DFT results

We ran HSE06 on K₂MgI₂Br₂ [C2/m] and found that its theoretical minimum direct energy gap is 4.64 eV, its theoretical energy gap including spin-orbit interaction is 4.41 eV and its theoretical lowest direct bandgap including spin-orbit interaction is 4.41 eV.
When Ca₄SiP₄ [P4₂/nmc] is calculated with HSE06, the theoretical minimum direct energy gap is 1.19 eV and the theoretical energy gap including spin-orbit interaction is 1.17 eV.
We ran HSE06 on CuCd₂V₂O₈ [P1̄] and found that its theoretical minimum direct energy gap is 3.65 eV.
We ran HSE06 on C₁₃H₁₂HgN₈ [P1̄] and found that its theoretical minimum direct energy gap is 2.83 eV, its theoretical energy gap including spin-orbit interaction is 2.77 eV and its theoretical lowest direct bandgap including spin-orbit interaction is 2.81 eV.